According to PBEsol, KGaH2 (space group No. 63) has a mean electron mass of 0.13 electron masses. According to PET-OMat-S (machine-learned potential), Ir3PtAl4 (space group Pmmm) has an energy of formation of -0.9 eV per atom. At the PBEsol level, YLuV2Se8 (space group No. 82) (remark: doubtful: differences from other cells or methods may come from unequal k-meshes, smearings or other settings) shows a highest zone-centre vibration of the computed cell of 340.9 cm⁻¹. At the r2SCAN+rVV10 level, Ti2Pt2InSb (space group No. 122) shows a calculated band gap of 0.9 eV. According to HISS, Zn5AgSi (space group No. 123) (remark: without LO-TO splitting) has a top optical phonon of 283 cm⁻¹. According to r2SCAN, MgCd2Te3 (space group Cmc21) has a calculated band gap of 1.8 eV. At the r2SCAN level, InPbSb (space group No. 156) shows a calculated band gap of 0.0 eV. According to r2SCAN, FrRbAg2Te2 (space group No. 164) (4.5 GPa) has a lowest optical phonon at the zone centre (negative if imaginary) of 50.48 cm⁻¹. At the PBEsol level, CdSiPAs (space group No. 24) shows a bulk modulus of 75 GPa. At the r2SCAN+rVV10 level, CuPbGeAs3 (space group P1) (remark: doubtful: it includes the strain energy of another functional's geometry) shows an energy of formation of 0.0 eV per atom. According to mBEEF, ScBi3Se4Cl4 (space group No. 8) (remark: doubtful: it includes the strain energy of another functional's geometry) has an energy of mixing from BiSeCl and ScSeCl in the P63mc structure of -15.13 meV/atom. According to r2SCAN, In4AlSb3P2 (space group No. 8) (under biaxial strain of +0.5% in the (001) plane) has a volume of 30 Å³ per atom.